SiH3N(CH3)2* splitting into N(CH3)2* and SiH3* on the (111) facet of C54-TiSi2, Si-terminated, with 1.7 C6H6 per nm² preadsorbed, 1.82 nm² surface supercell
functional: optB88-vdW//rev-vdW-DF2
remark: the same calculation in rev-vdW-DF2 missed its lab check on clean surfaces' barriers; the barrier may be too high, as the path starts above the reactants' lowest state
Ea from the adsorbed reactant: 0.31 eV